Simulation summary

- Cu1 Ga5 Mo2 (P4̄m2): DFT-r2SCAN 4d orbital population per Mo atom (occupied states) 5.6, centroid of the occupied Mo 4d PDOS (EF = 0) -2.23 eV, 3d orbital population per Cu atom (occupied states) 9.7, centroid of the occupied Cu 3d PDOS (EF = 0) -3.33 eV, 4s orbital population per Ga atom (occupied states) 1.0, centroid of the occupied Ga 4s PDOS (EF = 0) -7.03 eV
- C₁₈H₁₅NO₆ (P1̄): r2SCAN+rVV10 2p orbital population per N atom (occupied states) 1.8, band center ε_2p − E_VBM of occupied N states -7.75 eV
- W4Mn3 (P6/mmm): DFT-r2SCAN 5d orbital population per W atom (occupied states) 5.0, centroid of the occupied W 5d PDOS (EF = 0) -2.80 eV, 3d orbital population per Mn atom (occupied states) 5.7, centroid of the occupied Mn 3d PDOS (EF = 0) -2.73 eV
- Cs2Na2P2Se6 (C2/m): r2SCAN+rVV10 5p orbital population per Cs atom (occupied states) 6.0, band center ε_5p − E_VBM of occupied Cs states -8.00 eV, 3p orbital population per P atom (occupied states) 3.0, 4p orbital population per Se atom (occupied states) 4.7, band center ε_4p − E_VBM of occupied Se states -1.87 eV
- Au10 In6 Zn1 (C2/m): DFT-r2SCAN 5d orbital population per Au atom (occupied states) 9.7, centroid of the occupied Au 5d PDOS (EF = 0) -4.78 eV, 3d orbital population per Zn atom (occupied states) 10, centroid of the occupied Zn 3d PDOS (EF = 0) -7.73 eV, 5s orbital population per In atom (occupied states) 1.4, centroid of the occupied In 5s PDOS (EF = 0) -5.73 eV
- Sr6La4Zn3Ru2O20 (P1): DFT-r2SCAN 4d orbital population per Ru atom (occupied states) 5.5, band center ε_4d − E_VBM of occupied Ru states -4.65 eV, 2p orbital population per O atom (occupied states) 5.1, band center ε_2p − E_VBM of occupied O states -2.71 eV
- F1 La5 N4 (Immm): DFT-r2SCAN 2p orbital population per F atom (occupied states) 5.4, centroid of the occupied F 2p PDOS (EF = 0) -8.57 eV
- Pd1 Ru1 Y2 (Fm3̄m): DFT-r2SCAN 4d orbital population per Y atom (occupied states) 2.0, centroid of the occupied Y 4d PDOS (EF = 0) -2.15 eV, 4d orbital population per Ru atom (occupied states) 7.6, centroid of the occupied Ru 4d PDOS (EF = 0) -1.51 eV, 4d orbital population per Pd atom (occupied states) 9.3, centroid of the occupied Pd 4d PDOS (EF = 0) -3.40 eV
- Cr1 Ga1 Mg2 N4 (Pmn2₁): DFT-r2SCAN 4s orbital population per Ga atom (occupied states) 0.8, band center ε_4s − E_VBM of occupied Ga states -9.33 eV, 4p orbital population per Ga atom (occupied states) 1.0, band center ε_4p − E_VBM of occupied Ga states -4.65 eV, 3d orbital population per Cr atom (occupied states) 4.2, band center ε_3d − E_VBM of occupied Cr states -4.05 eV
- La3Rh2B2N3 (I4/mmm): DFT-r2SCAN 5d orbital population per La atom (occupied states) 1.5, centroid of the occupied La 5d PDOS (EF = 0) -3.01 eV, 4f orbital population per La atom (occupied states) 0.2, centroid of the occupied La 4f PDOS (EF = 0) -2.52 eV, 4d orbital population per Rh atom (occupied states) 8.2, centroid of the occupied Rh 4d PDOS (EF = 0) -2.95 eV
- LuGaF6 (Fm-3m): DFT-r2SCAN 5d orbital population per Lu atom (occupied states) 0.9, band center ε_5d − E_VBM of occupied Lu states -2.52 eV, 4f orbital population per Lu atom (occupied states) 14, band center ε_4f − E_VBM of occupied Lu states -0.29 eV, 4s orbital population per Ga atom (occupied states) 0.4, band center ε_4s − E_VBM of occupied Ga states -5.69 eV
- B1 Zr2 (Cmcm): DFT-r2SCAN 4d orbital population per Zr atom (occupied states) 3.0, centroid of the occupied Zr 4d PDOS (EF = 0) -1.49 eV, 2p orbital population per B atom (occupied states) 2.5, centroid of the occupied B 2p PDOS (EF = 0) -3.19 eV
- Ag1 As1 Sr2 (Amm2): r2SCAN+rVV10 4d orbital population per Ag atom (occupied states) 9.9, centroid of the occupied Ag 4d PDOS (EF = 0) -4.79 eV, 4s orbital population per As atom (occupied states) 1.8, centroid of the occupied As 4s PDOS (EF = 0) -10.04 eV, 4p orbital population per As atom (occupied states) 4.8, centroid of the occupied As 4p PDOS (EF = 0) -1.73 eV
- Ba1 Ce1 Li1 Se3 (Cmcm): r2SCAN+rVV10 5p orbital population per Ba atom (occupied states) 6.0, band center ε_5p − E_VBM of occupied Ba states -13.80 eV, 5d orbital population per Ce atom (occupied states) 1.8, 4f orbital population per Ce atom (occupied states) 1.2, band center ε_4f − E_VBM of occupied Ce states -0.27 eV, 4p orbital population per Se atom (occupied states) 5.0
- Ag5Au5In (P-1): DFT-r2SCAN 4d orbital population per Ag atom (occupied states) 9.9, centroid of the occupied Ag 4d PDOS (EF = 0) -4.70 eV, 5d orbital population per Au atom (occupied states) 9.8, centroid of the occupied Au 5d PDOS (EF = 0) -4.27 eV, 5s orbital population per In atom (occupied states) 1.4, centroid of the occupied In 5s PDOS (EF = 0) -5.83 eV
- orthorhombic barium indate: DFT-r2SCAN 5p orbital population per Ba atom (occupied states) 5.9, band center ε_5p − E_VBM of occupied Ba states -10.81 eV, 5s orbital population per In atom (occupied states) 0.6, band center ε_5s − E_VBM of occupied In states -5.08 eV, 5p orbital population per In atom (occupied states) 0.8, band center ε_5p − E_VBM of occupied In states -3.00 eV
- As1 Au1 Cs1 S3 (C2/m): r2SCAN+rVV10 5p orbital population per Cs atom (occupied states) 6.0, band center ε_5p − E_VBM of occupied Cs states -7.14 eV, 5d orbital population per Au atom (occupied states) 9.6, band center ε_5d − E_VBM of occupied Au states -2.77 eV, 4s orbital population per As atom (occupied states) 1.4, band center ε_4s − E_VBM of occupied As states -12.43 eV
- Ge3 Pt1 Sr2 (Pmm2): DFT-r2SCAN 5d orbital population per Pt atom (occupied states) 9.2, centroid of the occupied Pt 5d PDOS (EF = 0) -3.42 eV, 4s orbital population per Ge atom (occupied states) 1.5, centroid of the occupied Ge 4s PDOS (EF = 0) -8.83 eV, 4p orbital population per Ge atom (occupied states) 3.2, centroid of the occupied Ge 4p PDOS (EF = 0) -2.95 eV
- BaSc2Bi2S (P4/mmm): r2SCAN+rVV10 6p orbital population per Bi atom (occupied states) 4.1, centroid of the occupied Bi 6p PDOS (EF = 0) -2.70 eV, 3p orbital population per S atom (occupied states) 4.8, centroid of the occupied S 3p PDOS (EF = 0) -5.36 eV
- Br8 Ga2 Mg1 (C2/c): r2SCAN+rVV10 4s orbital population per Ga atom (occupied states) 1.0, band center ε_4s − E_VBM of occupied Ga states -7.08 eV, 4p orbital population per Ga atom (occupied states) 1.6, 4p orbital population per Br atom (occupied states) 5.4, band center ε_4p − E_VBM of occupied Br states -1.51 eV
- Cr1 Se4 V1 (P2/m): r2SCAN+rVV10 3d orbital population per Cr atom (occupied states) 4.9, centroid of the occupied Cr 3d PDOS (EF = 0) -2.16 eV, 3d orbital population per V atom (occupied states) 3.7, centroid of the occupied V 3d PDOS (EF = 0) -2.34 eV, 4p orbital population per Se atom (occupied states) 4.4, centroid of the occupied Se 4p PDOS (EF = 0) -2.91 eV
- Sr8SbAs5 (I-4): r2SCAN+rVV10 5s orbital population per Sb atom (occupied states) 1.8, centroid of the occupied Sb 5s PDOS (EF = 0) -8.06 eV, 5p orbital population per Sb atom (occupied states) 4.7, centroid of the occupied Sb 5p PDOS (EF = 0) -1.06 eV, 4s orbital population per As atom (occupied states) 1.8, centroid of the occupied As 4s PDOS (EF = 0) -9.08 eV
- C1 Ga1 Y3 (Pm3̄m): DFT-r2SCAN 4d orbital population per Y atom (occupied states) 1.9, 4s orbital population per Ga atom (occupied states) 1.2, centroid of the occupied Ga 4s PDOS (EF = 0) -5.58 eV, 4p orbital population per Ga atom (occupied states) 2.7, centroid of the occupied Ga 4p PDOS (EF = 0) -1.03 eV, 2p orbital population per C atom (occupied states) 3.4
- Cm₂Cu₂I (P6̄m2): r2SCAN+rVV10 Cm 6d electron count per atom (filled states) 2.3, centre of gravity of the filled curium 6d states with respect to the Fermi energy -2.58 eV, Cm 5f electron count per atom (filled states) 7.1, centre of gravity of the filled curium 5f states with respect to the Fermi energy -3.94 eV, 3d orbital population per Cu atom (occupied states) 9.6, centroid of the occupied Cu 3d PDOS (EF = 0) -3.46 eV
- Ge2 La3 Zn1 (Pnma): DFT-r2SCAN 4s orbital population per Ge atom (occupied states) 1.4, centroid of the occupied Ge 4s PDOS (EF = 0) -8.12 eV, 4p orbital population per Ge atom (occupied states) 3.2, centroid of the occupied Ge 4p PDOS (EF = 0) -1.80 eV
- Sc2IrSn (P4/mmm): DFT-r2SCAN 5p orbital population per Sn atom (occupied states) 3.0, centroid of the occupied Sn 5p PDOS (EF = 0) -3.16 eV
- As2 Cs2 In1 Li1 (Ibam): r2SCAN+rVV10 5p orbital population per Cs atom (occupied states) 5.9, band center ε_5p − E_VBM of occupied Cs states -9.54 eV, 5s orbital population per In atom (occupied states) 1.0, band center ε_5s − E_VBM of occupied In states -5.55 eV, 5p orbital population per In atom (occupied states) 1.8, 4s orbital population per As atom (occupied states) 1.7
- Al1 Au2 U1 (Pnma): DFT-r2SCAN 6d orbital population per U atom (occupied states) 2.7, centroid of the occupied U 6d PDOS (EF = 0) -2.94 eV, 5f orbital population per U atom (occupied states) 3.0, centroid of the occupied U 5f PDOS (EF = 0) -0.53 eV, 5d orbital population per Au atom (occupied states) 9.5, centroid of the occupied Au 5d PDOS (EF = 0) -5.25 eV
- Pb1 Pd5 Sb1 (P4/mmm): DFT-r2SCAN 5s orbital population per Sb atom (occupied states) 1.5, centroid of the occupied Sb 5s PDOS (EF = 0) -10.69 eV, 5p orbital population per Sb atom (occupied states) 3.3, centroid of the occupied Sb 5p PDOS (EF = 0) -4.47 eV
- KCmSiS₄ (P2₁): r2SCAN+rVV10 3p orbital population per K atom (occupied states) 6.0, band center ε_3p − E_VBM of occupied K states -12.76 eV, Cm 6d electron count per atom (filled states) 1.8, Cm 5f electron count per atom (filled states) 7.1, mean energy of filled Cm 5f states referenced to the top of the valence band -2.13 eV, 3p orbital population per Si atom (occupied states) 2.2
- CrTa2Te6 (C2/m): r2SCAN+rVV10 3d orbital population per Cr atom (occupied states) 4.9, centroid of the occupied Cr 3d PDOS (EF = 0) -2.18 eV, 5d orbital population per Ta atom (occupied states) 4.0, centroid of the occupied Ta 5d PDOS (EF = 0) -2.76 eV, 5s orbital population per Te atom (occupied states) 1.8, centroid of the occupied Te 5s PDOS (EF = 0) -11.41 eV
- Bi2 Ca1 O4 (C2/c): DFT-r2SCAN 6s orbital population per Bi atom (occupied states) 1.6, band center ε_6s − E_VBM of occupied Bi states -8.14 eV, 6p orbital population per Bi atom (occupied states) 1.5, band center ε_6p − E_VBM of occupied Bi states -2.94 eV, 2p orbital population per O atom (occupied states) 5.1, band center ε_2p − E_VBM of occupied O states -1.88 eV